Calculated properties

According to DFT (r2SCAN), ZrAl3-type Pd3In (I4/mmm) ((001) plane strained biaxially by +1%) has an atomic volume of 16.1 A^3/atom.
At the DFT (LDA) level, Nb2Mn3Co (R-3m) (remark: doubtful: it includes the strain energy of another functional's geometry) shows a formation enthalpy of -0.23 eV per atom.
At the r2SCAN+D4 level, BaBi2O4 (R-3m) shows a hole effective mass (harmonic mean over directions) of 1.244 m_e.
At the DFT-PBEsol level, Hf4TaN4 (I4/m) shows an electronic DOS in a window of about ±0.2 eV centered on the Fermi energy of 0.293 states/eV per atom, a Hill shear modulus of 155.6 GPa, a VRH Young's modulus of 390.0 GPa, a c11 of 514.4 GPa, a c12 of 185.9 GPa and a c13 of 111.6 GPa.
According to PBEsol+SOC, UNi2P2 (I4/mmm) (+1.5% uniaxial strain parallel to [110]) has a total magnetic moment per atom of 0.28 μB per atom.
According to DFT (LDA), moissanite-6H (SiC) (+5.4% shear deformation between [11-20] and [1-100]) has a calculated Eg (direct) of 2.904 eV. Experimentally, unstrained SiC (3C, F-43m) has a smallest direct gap of 5.8 eV (X5v-X1c critical point transition, assigned with band calculation, reflectivity).
According to HSE06+D3(BJ), Ti2Zr2S7Se (P3m1) (in the Hf2Zr2S7Se lattice) has a calculated Eg (direct) of 0.901 eV and a median photon energy hν for optical transitions of 3.903 eV.
According to DFT (r2SCAN), LaPtAl (C2/m) (in the LaNiAl lattice) has an electronic DOS in a window of about ±0.2 eV centered on the Fermi energy of 0.438 states/eV per atom, a Hill shear modulus of 40.15 GPa, a VRH Young's modulus of 108.5 GPa, a Poisson's ratio (Voigt–Reuss–Hill average) of 0.351, a longitudinal wave velocity of the polycrystalline aggregate of 4.277 km/s and an isotropic aggregate VS of 2.048 km/s.